First-principles data

r²SCAN gives tetragonal V₂Ru₅SiB₂ (P4/mbm, tetragonal) a mean spins with what they induce (V) of 0.46 μB.
r²SCAN predicts that BaAg4In2 (I4/mcm) has a resistivity times mean free path along worst axis of 20.5 ×10⁻¹⁶ Ω m².
r²SCAN gives tetragonal K₂CaMgF₆ (P4/mmm, tetragonal) a field gradient Vzz (K) of -0.95 ×10²¹ V/m², a field gradient's asymmetry (K) of 0.78, a quadrupole coupling size (K) of 1.38 MHz, a highest NQR line (K) of 0.759 MHz, a field gradient Vzz (Ca) of -2.06 ×10²¹ V/m² and a field gradient's asymmetry (Ca) of 0.00.
r²SCAN predicts that ScOsGe (P-62m) has a permittivity at 633 nm (ε1) of 14 and a permittivity at 633 nm (ε2) of 24.